First-principles data

compound & space group & theory & volume per atom [Å³/atom] \\
\hline
TiZr$_3$Se & Pm$\bar{3}$m & GGA-PBEsol & 24 \\